Simulation summary

Germanium on the gallium site paired with fluorine in an interstitial position (Ge_Ga–F_i) in wurtzite gallium(III) nitride (charge +1, spin 1/2, about C1 symmetry, nucleus: Ga with 4 N at 1.94 to 1.96 Å, 1.95 Å from the atom with the most spin) was studied in DD-PBE0 on HSE06 geometries (remark: this charge is never the stable one; the isotropic part lacks core polarization), where its isotropic hf interaction constant a of ⁶⁹Ga equals -67.7 MHz and its anisotropic part (A∥ − a_iso)/2 of the ⁶⁹Ga hyperfine interaction equals -1.62 MHz.
Within r2SCAN, an O atom (bonded to 2 In and 1 Ga; 3.46 Å from the defect) at interstitial H (charge -1; as a hydroxyl; nearest metals In at 2.6 Å, Ga at 2.7 Å, In at 2.8 Å, Ga at 2.8 Å and In at 2.8 Å) in amorphous In-Ga-Zn oxide (In:Ga:Zn = 2:2:1) (remark: such values missed their lab check; a learned potential made the glass; metals trap two of the electrons, and in HSE06 such forms are almost never as stable as charge +1; includes a lasting rearrangement of the glass) is found to have a ¹⁷O C_Q of 5.43 MHz and a ηQ of 0.42.
A Sb atom (in C6H18ClSb2Si2; bonded to Cl and Sb, and to O of the surface) of the adsorbed product of the step O-SbCl2* + Sb(SiMe3)3 → O-SbCl(Sb(SiMe3)2)* + SiMe3Cl (earlier: SbCl3 binds at O-H and loses Cl as HCl) on hydroxylated α-cristobalite SiO2(101) (single silanols, 4.9 OH/nm²) (coverage 0.61 × 10¹⁴ cm⁻²) was studied in r2SCAN on r2SCAN+rVV10 geometries (remark: the product may have lower forms; less sure, as electrons probably drifted into a level that the hole pulls down), where its QTAIM charge of Sb in the presence of the core hole, including the hole's charge equals 1.41 e and its core-hole-induced increase in the adsorbate's Bader electron count (overestimates CT) equals 0.21.
Within optB88-vdW//rev-vdW-DF2, cyclo-CCHCH(O)CHCH adsorbed on Rh(100) (remark: the same calculation in rev-vdW-DF2 missed its lab check) is found to have a reaction energy to form it from the gases H2O, CH4 and H2 of 5.22 eV.
Sr on Y's site in cubic Y2O3 (Ia-3) (on the 8a site with 6 O neighbours at a mean 2.28 Å) was studied in r2SCAN, where its QTAIM charge of the Sr atom with the defect in the +1 charge state equals 1.58 e.
Within TASK on r2SCAN geometries, oxygen-doped AlSb (F-43m) with a dopant concentration of 2.7×10²⁰ atoms/cm³ (1.56% of the antimony replaced) (supercell with periodic neutral dopants, lattice constants from r2SCAN+rVV10 for the undoped host, 3m site, no spin-orbit) (remark: not checked against measurements; other states lie between the host-like edges) is found to have a calculated change in Eg with doping (host-like valence edge to host-like conduction edge) of 0.018 eV.
Chromium on the aluminum site (CrAl) in wurtzite aluminum nitride (P63mc, No. 186) (charge -1, spin 2, about C3v symmetry, nucleus: Al with 4 N at 1.85 to 1.91 Å, 3.08 Å from the atom with the most spin, mean of 3 alike) was studied in DD-PBE0 on HSE06 geometries (remark: the isotropic part lacks core polarization), where its a_iso(²⁷Al) equals 2.27 MHz and its ²⁷Al anisotropic hyperfine constant b (A∥ = a + 2b) equals 0.67 MHz.
CH3CH(CH3)NCHCHNC(CH3)CH3* + O* → CH3CH(CH3)NCHCNC(CH3)CH3* + OH* on Ni(111) was studied in r2SCAN+rVV10//rev-vdW-DF2 (remark: not checked against measurements), where its surface reaction energy ΔE, each adsorbate in its own cell equals -0.18 eV.
the reaction AlH3(N(CH3)3)* → AlH2(N(CH3)3)* + H* on Al-terminated RuAl(100) precovered with 3.1 (Cp) per nm² (1.61 nm² of surface per periodic cell) was studied in RPBE//rev-vdW-DF2, where its transition-state energy relative to the gas-phase reactant equals 1.35 eV.
Within PBEsol on HSE06 geometries, lead on the gallium site (PbGa) in β-gallia (charge 0, spin 1/2, on the Ga site with 6 O at a mean 2.00 Å, about Cs symmetry, nucleus: O with 2 Ga at 1.83 to 1.93 Å and 1 Pb at 2.20 Å, 2.2 Å from the atom with the most spin, mean of 2 alike) (remark: this charge is never the stable one) is found to have an a_iso(¹⁷O) of -70.1 MHz, an A_dip(¹⁷O) (A∥ = A_iso + 2A_dip) of -20.6 MHz, a nuclear quadrupole coupling constant of ¹⁷O of 4.56 MHz and a spin density integrated over the atom's Voronoi cell of 0.132 electrons.
Within HSE06 on r2SCAN geometries, an O atom (bonded to 2 In and 2 Zn; to 1 In and 3 Zn without the defect; 2.99 Å from the defect) at interstitial H (charge +1; as a hydroxyl; nearest metals Zn at 2.3 Å, Zn at 2.5 Å, In at 2.6 Å, In at 2.9 Å and Zn at 2.9 Å) in amorphous In-Zn-O with In:Zn = 1:3 (remark: such values missed their lab check; a learned potential made the glass; includes a lasting rearrangement of the glass) is found to have a ¹⁷O C_Q of -1.67 MHz.
An O atom (bonded to 4 Zn; 2.97 Å from the defect) at an O vacancy holding one H (charge +1; as H on metal; the missing O was bonded to 1 Ga and 3 Zn; nearest metals Zn at 1.7 Å, Zn at 2.1 Å, Zn at 2.2 Å, Ga at 3.0 Å and Zn at 3.4 Å) in amorphous Ga-Zn-O with Ga:Zn = 1:5 was studied in LAK on r2SCAN geometries (remark: such values missed their lab check; a learned potential made the glass), where its ¹⁷O C_Q equals -1.30 MHz.
Within PBEsol on r2SCAN geometries, potassium on the rhodium site (KRh) in rhodium aluminide (Pm-3m, No. 221) (remark: not checked against measurements; may not be converged with the cell's size) is found to have a K impurity formation energy, referenced to bulk K and bulk Rh of 6.81 eV.
Within r2SCAN, Os on Cd's site in zinc-blende CdTe (F-43m) (charge +2) is found to have a mean QTAIM charge q(Te) of 4 atoms 2.6 Å from the centre of the defect of -0.31 e and a mean QTAIM charge q(Cd) of 11 atoms 4.6 Å from the centre of the defect of 0.59 e.
Within r2SCAN, zinc diffusing interstitially in theta-aluminium oxide (path: the lowest for long-range travel along one line, charge 0) (remark: a rival form or path lies close; not checked against measurements) is found to have a pressure derivative of the migration barrier, dE_m/dP of 4.6 Å³, a ∂Em/∂ε_biax in the (001) plane, tensile strain positive of -67 meV/% and a strain derivative of the migration barrier for uniaxial stress along [100] (tensile strain positive) of -39 meV/%.
Within HSE06 on r2SCAN geometries, an O atom (bonded to 3 In; 3.01 Å from the defect) at interstitial H (charge +1; as a hydroxyl; nearest metals In at 2.6 Å, In at 2.6 Å, Zn at 2.7 Å, In at 2.8 Å and In at 3.3 Å) in non-crystalline In–Ga–Zn oxide with [In]:[Ga]:[Zn] = 10:1:1 (remark: such values missed their lab check; a learned potential made the glass) is found to have a ¹⁷O C_Q of 5.38 MHz.